Simulation summary

r²SCAN+rVV10 shifted to the HSE06 gap gives C16H14O10 (space group P-1, triclinic) a RI (long-wavelength limit) of 1.84, an electronic contribution to the dielectric constant of 3.38, a refractive index at a wavelength of 589 nm of 1.93, a birefringence Δn at long wavelengths of 0.528, a birefringence at 589 nm of 0.674 and a V-number of 11.
r2SCAN meta-GGA gives CaNi3Zn2 (space group P6/mmm, hexagonal) an average atomic basin volume of calcium from Bader analysis of 13.1 Å3, an average atomic basin volume of nickel from Bader analysis of 15.5 Å3 and an average atomic basin volume of zinc from Bader analysis of 13.8 Å3.
r2SCAN meta-GGA gives CdNpTiO6 (space group P-31c) a formation enthalpy of -2.72 eV/atom.
r2SCAN meta-GGA gives Ba3NbF10 (space group Cmcm, orthorhombic) a site-averaged Nb spin moment (incl. induced contributions) of 1 μB.
r2SCAN meta-GGA predicts that Sc2ZrFe4Si4 (space group Immm, orthorhombic) has a largest sphere-integrated spin magnetic moment of 2.34 μB and a relative energy of the lowest-lying non-altermagnetic spin structure (lowest altermagnet taken as zero) of -95 meV per magnetic atom.
r2SCAN meta-GGA predicts that LiAg5F8 (space group C2, monoclinic) has a volume per atom of 13.2 A^3/atom.
r2SCAN meta-GGA gives GdNi5 (space group P6/mmm, hexagonal) a Gd 5d PDOS per atom integrated over occupied states of 2.4, a Gd 5d-band center vs. EF (occupied states) of -2.90 eV, a Gd 4f PDOS per atom integrated over occupied states of 7.1, a Gd 4f-band center vs. EF (occupied states) of -4.73 eV, a Ni 3d PDOS per atom integrated over occupied states of 8.8 and a Ni 3d-band center vs. EF (occupied states) of -2.00 eV.
r²SCAN+rVV10 gives C20H14F2N2 (space group P2_1/c, monoclinic) an electron band mass of 1.90 m_e.
r2SCAN meta-GGA predicts that CaZn4 (space group Cmcm, orthorhombic) has a density of states at the Fermi energy of 0.49 per eV per atom.
r²SCAN+rVV10 predicts that UHSe2 (space group R3m) has a net magnetization of 0.00 μB/atom.
r2SCAN meta-GGA gives Sc4PTe2S (space group P2/m) an imaginary dielectric function ε2 (interband only) at 0.5 eV of 45, an imaginary dielectric function ε2 (interband only) at 0.75 eV of 15, an imaginary dielectric function ε2 (interband only) at 1 eV of 5.9, an imaginary dielectric function ε2 (interband only) at 1.25 eV of 5.8, an imaginary dielectric function ε2 (interband only) at 1.5 eV of 7.7 and an imaginary dielectric function ε2 (interband only) at 2 eV of 11.
r2SCAN meta-GGA predicts that Sc4Co2RuSn (space group R-3m, rhombohedral) has an electronic density of states N(EF) with SO coupling of 0.26 per eV per atom.